Simulation summary

2-atom Ir cluster on the Ru(0001) surface (lowest in energy among the heaped or upright isomers) was studied in r2SCAN+rVV10, where its r_min(Ir-Ir) within the cluster equals 2.26 Å, its closest contact with a surface Ru atom equals 2.43 Å, its total Bader charge of the cluster equals -0.35 e, its cluster net spin magnetic moment from Hirshfeld analysis equals 1.6 μ_B and its adhesion energy of the cluster to the support, without cluster relaxation energy (positive = attractive) equals 5.75 eV.
2H-MoSe2 (space group P63/mmc) with Nb replacing 2% of the Mo atoms (3.2×10²⁰ cm⁻³) (periodically doped bulk layered solid, neutral dopants, cell held at the pristine r2SCAN+rVV10 size and shape, no spin-orbit interaction) was studied in TASK on r2SCAN+rVV10 geometries (remark: not checked against measurements), where its energy of the conduction valley at 0.25 of the way from K to H relative to the band edge (undoped host) equals 0.032 eV, its change on doping in the energy of the conduction valley at 0.25 of the way from K to H relative to the band edge equals 0.006 eV, its depth of the valence valley at K below the valence band edge (undoped host) equals 0.330 eV and its change on doping in the depth of the valence valley at K below the valence band edge equals -0.038 eV.
Within r2SCAN, the point defect N_{O} in alpha-quartz germanium(IV) oxide (charge -1, atom: Ge with 1 N at 1.75 Å and 3 O at 1.79 to 1.80 Å, 1.8 Å from the defect) is found to have a ground-state Bader charge of Ge of 2.35 e and a defect-induced change in the Bader charge on germanium of -0.17 e.
Within r2SCAN+rVV10, MeSO3H adsorbed on bare β-Mo2N(001) (0.69 intact molecules per nm²) (remark: the surface is metastable, as it has a lower form; at best metastable, as a reacted form is lower in r2SCAN+rVV10) is found to have a Q_Bader(adsorbate), net of -0.09 e and an adsorbate-induced work function change of -0.99 eV.
Within r2SCAN+rVV10, a Ta atom (in Cl4Ta; bonded to 4 Cl, and to 4 W of the surface) of reacted TaCl5 (split into Cl4Ta (on W) and Cl (on W)) on bare (110)-oriented tungsten surface (surface coverage 0.88 nm⁻²) (remark: other products may be lower) is found to have a shortest Ta–Cl bond of 2.30 Å, a longest Ta–Cl bond of 2.46 Å, a shortest Ta–W bond length to the surface of 2.64 Å, a length of the longest bond from tantalum to surface tungsten of 3.12 Å and a vertical position with respect to the top non-H surface atom prior to adsorption of 2.3 Å.
polar Pca2₁ HfO2 containing Al on 12.5% of cation sites together with compensating O-site vacancies on 3.12% of O sites (fully relaxed Hf28Al4O62 supercell, one special quasi-random structure) was studied in r2SCAN+rVV10 (remark: not checked against measurements; a more distorted form of the stress-free polar phase is lower; uncertain, as one strain is very soft), where its Hill average of the bulk modulus, KH equals 167 GPa and its shear modulus G (VRH) equals 87 GPa.
An N atom (in a molecule with no bond to the surface; bonded to H, C and Si) of intact adsorbed SiH2(NHtBu)2 on a-SiO2 (4.1 OH/nm²) (surface coverage 0.69 nm⁻²) was studied in r2SCAN+rVV10 (remark: one small patch, and a learned potential made the glass; the surface is metastable, as it has a lower form), where its d_N-H equals 1.01 Å, its d_N-C equals 1.48 Å, its d_N-Si equals 1.71 Å and its vertical position with respect to the top non-H surface atom prior to adsorption equals 0.4 Å.
A Si atom (bonded to 4 I, and to O of the surface) of intact adsorbed SiI4 on amorphous Al2O3 with 7.2 OH per nm² (coverage 0.90 per nm²) was studied in r2SCAN on r2SCAN+rVV10 geometries (remark: one small patch, and a learned potential made the glass; the surface is metastable, as it has a lower form; at best metastable, as a reacted form is lower), where its ground-state Bader charge of Si equals 1.96 e, its Si Bader charge (core-hole state, incl. hole charge) equals 0.83 e and its increase in the adsorbate's Bader electron population with the core hole (an overestimate of the charge transfer) equals 0.25.
the gas-phase ion-pair formation e⁻ + SiMeCl3 → SiCl3⁻ + CH3⁺ + e⁻ was studied in ωB97M-V//ωB97X-D3(BJ) (remark: not checked against measurements), where its thermochemical threshold Eth(0 K) equals 10.79 eV.
an O vacancy near the interface of amorphous HfO2 on amorphous In2O3 (1.0 Å into the amorphous HfO2 from interface 1) was studied in TASK (remark: one site in one model; one charge is only metastable; the same calculation in HSE06 missed its lab check), where its thermodynamic charge-state transition energy (+1/0) measured from the valence band top of amorphous In2O3 equals 2.04 eV.
Cl at the coincidence interface of Rh(111) with Si-terminated 3C-SiC(111) (substituting on the most open Rh site, one solute atom per 0.75 nm², matched at 4:3 surface cells, rotated by 30°, SiC strained by 0.7% and 0.7%) was studied in r2SCAN (remark: not checked against measurements; an idealized interface, with no sites tried inside the SiC), where its energy change on moving the solute from a substitutional site in bulk Rh to the segregation site equals -1.13 eV.
Zn/Zr co-doped rocksalt AlN with 12.5% Zn and 12.5% Zr on the cation sites (fully relaxed Al36Zn6Zr6N48 supercell, one special quasi-random structure) was studied in r2SCAN+rVV10, where its effective number of nearest neighbors of N equals 5.7 and its mean N bond length equals 2.069 Å.
TiCl(ads) on TiN(100) with N/Ti termination was studied in rev-vdW-DF2, where its shortest adsorbate-to-substrate Ti–N bond distance equals 1.86 Å, its minimum Ti-Ti bond length between adsorbate and surface equals 2.87 Å, its shortest adsorbate-to-substrate Cl–Ti bond distance equals 2.70 Å and its adsorbate Ti–Cl bond length equals 2.32 Å.
Within LAK on r2SCAN geometries, an O atom (bonded to 2 In and 1 Zn at 1.87 to 2.10 Å) in a-InGaZnO4 (cooling rate 270 K/ps) (undefected host, quenched structure no. 4) (remark: such values missed their lab check; a learned potential made the glass) is found to have an oxygen-17 quadrupolar coupling C_Q of 3.32 MHz.
Within HSE06 (relaxed in HSE06), a single N-for-O substitution in amorphous-phase Ga2O3 (on a threefold-coordinated O site with Ga neighbors at 1.82, 1.91 and 1.95 Å in the pristine host) (remark: a learned potential made the glass; not checked against measurements, and a related check on crystals missed; one site in one model) is found to have an effective Hubbard correlation energy U of the defect of 0.38 eV.
one fluorine atom incorporated substitutionally on the titanium sublattice 4.5 Å beneath the C49-TiSi2(021) surface terminated by silicon (axes a < c < b, F relaxes off the site) was studied in rev-vdW-DF2 (remark: the real surface would probably be partly covered by its own adatoms), where its height of F relative to the top atomic plane of the clean surface equals -3.80 Å, its off-centre displacement of the fluorine atom equals 1.06 Å, its nearest-neighbor F–Si distance equals 1.77 Å, its partial charge on F from Bader analysis equals -0.93 e and its largest shift in a host atom's position equals 0.65 Å.
Within RPBE, Ti grown pseudomorphically on TiN(111), with O filling all sites of the next N layer (remark: the same calculation in r2SCAN+rVV10 missed its lab check on wetting; an idealized termination) is found to have a per-atom energy of deposited monolayer 1 relative to the unstrained bulk metal (negative if the film wets the substrate) of 0.66 eV, a formation energy per atom of monolayer 2 relative to the unstrained bulk metal of -0.43 eV, a formation energy per atom of monolayer 3 relative to the unstrained bulk metal of 0.07 eV, a surface energy change Δγ at 1 ML, with the film metal referenced to its bulk of 1.36 J/m2 and a per-atom atomization energy of the first adsorbed monolayer, to free atoms and the bare substrate of 4.16 eV.
an O vacancy near the interface of the (001) face of monoclinic HfO2 on amorphous SiO2 (1.5 Å into the monoclinic HfO2 from interface 1, total charge 0, reaction: the O vacancy + H2 → 2 H on its cations) was studied in r2SCAN+rVV10 (remark: one path at one site in one model; the H2 is bound to the site; not checked against measurements), where its energy of the reaction-path end point relative to the neutral site and H2 at infinite separation equals -1.62 eV.
gaseous Ni(PF3) (name: (trifluorophosphine)nickel) was studied in binary-encounter-Bethe (BEB) theory on Hartree-Fock orbitals with an ωB97M-V threshold (remark: not checked against measurements; its ionization threshold is unsure; Hartree-Fock's electronic state may differ from DFT's), where its peak value of the total electron ionisation cross-section Q_ion equals 9.22 Å² and its peak position of the electron-impact ionization cross section equals 120 eV.
Au_{Si}-Te_{Si} in diamond cubic elemental silicon (Fd-3m, no. 227) (overall spin moment 1 μB when the defect charge is 0, 0 μB when it is -1) was studied in r2SCAN (remark: such values missed their lab check), where its E_rel (q = 0, from the q = -1 geometry) equals 0.11 eV, its Huang–Rhys S of the final charge state 0 after a vertical transition at the geometry of charge state -1 equals 7.1, its 1D effective phonon energy ħΩ, charge 0, 0/-1 CCD equals 15 meV, its E_rel (q = -1, from the q = 0 geometry) equals 0.12 eV, its Huang–Rhys S of the final charge state -1 after a vertical transition at the geometry of charge state 0 equals 8.1 and its 1D effective phonon energy ħΩ, charge -1, 0/-1 CCD equals 14 meV.
a CH2N surface species on tetragonal MoSi2(110) with Mo and Si in the outermost layer was studied in RPBE//rev-vdW-DF2 (remark: the same calculation in rev-vdW-DF2 missed its lab check), where its E_form (ref. CH4(g), NH3(g), H2(g)) equals 1.28 eV.
InP (indium monophosphide) (F-43m, no. 216) (under equibiaxial tensile strain in the (110) plane, relaxed along the normal) was studied in r2SCAN, where its elastic strain energy per atom under a biaxial strain of 0.8% equals 1.4 meV atom⁻¹, its elastic strain energy per atom under a biaxial strain of 2% equals 8.6 meV atom⁻¹, its elastic strain energy per atom under a biaxial strain of 4% equals 33.5 meV atom⁻¹, its elastic strain energy per atom under a biaxial strain of 6% equals 73.0 meV atom⁻¹, its elastic strain energy per atom under a biaxial strain of 8% equals 125.4 meV atom⁻¹ and its elastic strain energy per atom under a biaxial strain of 10% equals 188.5 meV atom⁻¹.
H adsorbed on clean Rh(111), coverage 1.3 nm⁻² (A = 0.75 nm² per surface cell) was studied in r2SCAN+rVV10 (remark: its electronic state is in doubt; r2SCAN+rVV10's magnetism here may be an artefact), where its total number of ruptured back bonds in the cell equals 0.0.
Within r2SCAN+rVV10, a free-standing (101) film of 6 cation layers cut from rutile (P42/mnm) SnO2 (with 3 HF taken up on each face per 27 Å² cell) (remark: not checked against measurements) is found to have a mean Bader charge qB of surface OH species shared by 2 metal centres of -0.61 e.